Computed values

## a CuInP2S6-type monolayer of AgGaP2Se6, relaxed from a polar start
r²SCAN results
remark: the same calculation in r2SCAN+rVV10 missed its lab check; it has no polar well
signed offset of the mobile cation above the layer's midplane: 0.002 Å